DFT results

Task: estimate the r2SCAN+rVV10 result for ZnCr$_{2}$O$_{2}$Cl$_{4}$ in Cm.
Answer: shear modulus 21 GPa and Young's modulus 52 GPa

Q: What does r2SCAN+rVV10 give for NaNbN$_{2}$ in P6$_{3}$/mmc?
A: The shear modulus is 97.9 GPa and the Young's modulus is 240 GPa.

Q: What does r2SCAN+rVV10 give for Sr$_{4}$Ag$_{2}$C$_{6}$Se$_{5}$ in R32?
A: The shear modulus is 31 GPa and the Young's modulus is 81 GPa.

Q: What does r²SCAN give for CaCoOsSi$_{2}$ in I$\bar{4}$m2?
A: The shear modulus is 78.8 GPa and the Young's modulus is 197 GPa.

Task: estimate the r2SCAN+rVV10 result for NiO$_{2}$ in Pnnm (no spin).
Answer: shear modulus 135 GPa and Young's modulus 342 GPa

Task: estimate the GGA-PBE result for Be$_{5}$Al$_{3}$B$_{4}$ in P$\bar{4}$m2.
Answer: shear modulus 130 GPa and Young's modulus 299 GPa

Task: estimate the r²SCAN result for SrNiIrSb$_{2}$ in P4/nmm.
Answer: shear modulus 23 GPa and Young's modulus 65 GPa

Task: estimate the r²SCAN result for Y$_{2}$NiAu in Amm2.
Answer: shear modulus 27 GPa and Young's modulus 72 GPa